DFT results

compound & system & theory & remark & ¹⁷O quadrupole coupling constant (C_Q) [MHz] & η (EFG) \\
\hline
InGaZnO4 with an amorphous structure & O atom (bonded to 2 In and 1 Zn; 2.44 Å from the defect) at interstitial H (charge -1; as a hydroxyl; nearest metals Zn at 2.3 Å, Zn at 2.5 Å, Zn at 2.6 Å, In at 2.7 Å and Ga at 3.3 Å) & r2SCAN & such values missed their lab check; a learned potential made the glass; it may ionize in a larger cell; metals trap two of the electrons, and in HSE06 such forms are almost never as stable as charge +1 & 4.63 & 0.15 \\